Calculated properties

crystal; system; functional; remark; quadrupole coupling C_Q of ¹¹⁵In [MHz]
amorphous 5:1:3 indium-gallium-zinc oxide; In atom (bonded to 6 O at 2.15 to 2.20 Å), non-defective cell, melt-quench realization 5; LAK on r2SCAN geometries; "such values missed their lab check, which had only other elements; a learned potential made the glass"; 96